BaSnP2Se6 (P21) / r2SCAN+rVV10 / average volume per atom: 28 A^3/atom
BaPdPtIn2 (I4mm) / GGA-PBEsol / electron-phonon-coupling-weighted log-average phonon energy: 7.9 meV / London penetration depth λL in the clean limit: 45 nm / intrinsic coherence length ξ0: 3071 nm / λ × mean-squared phonon energy: 45 meV²
CaPdCuGe2 (I-4m2) / GGA-PBEsol / computed band-gap energy: 0.0 eV
BaGaSbO (Cmcm) / r²SCAN / E_form: -1.5 eV atom⁻¹
LiSn3 (Cmce) / r²SCAN / ρ_calc: 6.19 g/cm³ / decomposition energy (negative if stable): 120 meV/atom / cohesive energy per atom: 2.85 eV atom⁻¹ / total DOS at the Fermi energy: 0.45 per eV per atom
Pd2GaSi (Fm-3m) / anisotropic Eliashberg theory in r2SCAN / superconducting transition temperature from anisotropic Eliashberg theory with the r2SCAN functional: 5.3 K
NbSn2 (Fddd) / r2SCAN+rVV10, from the optical spectrum / intraband plasma frequency: 3.29 eV
GaPSeS3 (P21/c) / r2SCAN+rVV10 / electron effective mass m*: 1.21 mₑ